* PtYGe (Imm2, #44): r2SCAN meta-GGA n(Ge 4p) per atom summed over filled states 3.0, occupied Ge 4p band center relative to the Fermi level -3.38 eV
* InCoTi (Cmcm, #63): r2SCAN meta-GGA n(Ti 3d) per atom summed over filled states 2.9, occupied Ti 3d band center relative to the Fermi level -2.09 eV, n(Co 3d) per atom summed over filled states 7.9, occupied Co 3d band center relative to the Fermi level -2.16 eV, n(In 5s) per atom summed over filled states 1.2, occupied In 5s band center relative to the Fermi level -5.69 eV
* In₂ZnAg₆ (P4₂/mnm, #136): r2SCAN meta-GGA n(Ag 4d) per atom summed over filled states 9.8, occupied Ag 4d band center relative to the Fermi level -5.17 eV, n(Zn 3d) per atom summed over filled states 10, occupied Zn 3d band center relative to the Fermi level -7.81 eV, n(In 5s) per atom summed over filled states 1.4, occupied In 5s band center relative to the Fermi level -6.06 eV
* CuYOS (Pmmn, #59): r2SCAN meta-GGA n(Y 4d) per atom summed over filled states 1.3, centroid of the occupied Y 4d PDOS (E_VBM = 0) -4.78 eV, n(Cu 3d) per atom summed over filled states 9.8, centroid of the occupied Cu 3d PDOS (E_VBM = 0) -1.96 eV, n(O 2p) per atom summed over filled states 4.9, centroid of the occupied O 2p PDOS (E_VBM = 0) -4.60 eV
* Ba8AsP3Br4 (R-3m): r²SCAN+rVV10 n(Ba 5p) per atom summed over filled states 6.0, centroid of the occupied Ba 5p PDOS (E_VBM = 0) -12.80 eV, n(As 4s) per atom summed over filled states 1.8, centroid of the occupied As 4s PDOS (E_VBM = 0) -8.23 eV, n(As 4p) per atom summed over filled states 5.0, centroid of the occupied As 4p PDOS (E_VBM = 0) -0.31 eV
* C₉H₉ClO₃ (P2₁, #4): r²SCAN+rVV10 n(C 2p) per atom summed over filled states 2.6, centroid of the occupied C 2p PDOS (E_VBM = 0) -5.42 eV, n(H 1s) per atom summed over filled states 0.6, centroid of the occupied H 1s PDOS (E_VBM = 0) -6.01 eV, n(O 2p) per atom summed over filled states 4.4, centroid of the occupied O 2p PDOS (E_VBM = 0) -5.14 eV
* La2Au3ZnGe4 (P-4m2): r2SCAN meta-GGA n(La 5d) per atom summed over filled states 2.2, occupied La 5d band center relative to the Fermi level -2.83 eV, n(La 4f) per atom summed over filled states 0.2, occupied La 4f band center relative to the Fermi level -1.86 eV, n(Au 5d) per atom summed over filled states 9.5, occupied Au 5d band center relative to the Fermi level -5.57 eV
* C₈H₄F₄N₂O (P1̄, #2): r²SCAN+rVV10 n(N 2p) per atom summed over filled states 3.5, centroid of the occupied N 2p PDOS (E_VBM = 0) -6.22 eV, n(F 2p) per atom summed over filled states 5.2, centroid of the occupied F 2p PDOS (E_VBM = 0) -6.61 eV
* Sn₃PdBa₂ (Fmmm, #69): r2SCAN meta-GGA n(Sn 5p) per atom summed over filled states 3.2, occupied Sn 5p band center relative to the Fermi level -1.99 eV
* Ba₄AsPI₂ (P2/m, #10): r²SCAN+rVV10 n(P 3p) per atom summed over filled states 5.0, centroid of the occupied P 3p PDOS (E_VBM = 0) -0.37 eV, n(I 5p) per atom summed over filled states 5.7, centroid of the occupied I 5p PDOS (E_VBM = 0) -3.52 eV
* Fe₅ZrP₃ (Pnma, #62): r2SCAN meta-GGA n(Zr 4d) per atom summed over filled states 3.3, occupied Zr 4d band center relative to the Fermi level -3.18 eV, n(Fe 3d) per atom summed over filled states 6.9, occupied Fe 3d band center relative to the Fermi level -2.65 eV, n(P 3p) per atom summed over filled states 3.8, occupied P 3p band center relative to the Fermi level -5.56 eV
* NbBa₂N₃ (Cmce, #64): r2SCAN meta-GGA n(Ba 5p) per atom summed over filled states 5.9, centroid of the occupied Ba 5p PDOS (E_VBM = 0) -11.99 eV, n(Nb 4d) per atom summed over filled states 3.3, centroid of the occupied Nb 4d PDOS (E_VBM = 0) -2.54 eV, n(N 2p) per atom summed over filled states 4.4, centroid of the occupied N 2p PDOS (E_VBM = 0) -1.43 eV